Simulation summary

Crystal, System, Method, Remark, Quadrupole coupling C_Q of ¹⁷O [MHz], Field-gradient asymmetry η
amorphous oxide with a metal composition of In:Ga:Zn = 3:1:1, "O atom (neighbours Zn at 1.95 Å (which has 4 O), In at 2.11 Å (5 O), In at 2.15 Å (6 O), In at 2.20 Å (6 O); 2.27 Å from the defect) at an O vacancy holding one H (charge +1; as H on metal; the missing O was bonded to 1 In and 3 Zn; nearest metals Zn at 2.0 Å, Zn at 2.1 Å, Zn at 2.4 Å, In at 2.5 Å and In at 3.0 Å)", HSE06 on r2SCAN geometries, "such values missed their lab check; a learned potential made the glass; the sign means little, as η is near 1", 1.95, 0.87